r2SCAN+rVV10 on rev-vdW-DF2 geometries gives an ordered monolayer of the thiol C4H10S (R-SH → RS* + ½ H2, R = butyl) on bare Cu(110) (5.58 molecules per nm², 1 per cell) (remark: not checked against measurements) a Φ_bare of 4.55 eV.
r2SCAN+rVV10 on rev-vdW-DF2 geometries gives an ordered monolayer of the alcohol C12H26O (R-OH → RO* + H*, R = dodecyl, H* on a surface anion) on bare RuO2(110) (3.4 molecules per nm², 2 per cell) (remark: not checked against measurements; r2SCAN+rVV10's magnetism here may be an artefact) a Φ_bare of 5.61 eV.